First-principles data

Task: estimate the r2SCAN result for BaCdPF [R-3m].
Answer: net magnetic moment μ 0.0 μB/atom

Q: What does r2SCAN give for CrFe$_{2}$NiO$_{6}$ [R3]?
A: The net magnetic moment μ is 0.0 μB/atom.

Q: What does r2SCAN give for GaNi$_{2}$Ta$_{3}$ [P2/m] (remark: the magnetic order is undecided)?
A: The net magnetic moment μ is 0.0 μB/atom.

Q: What does r2SCAN+U give for manganese nitrate [Pa$\bar{3}$]?
A: The net magnetic moment μ is 0.0 μB/atom.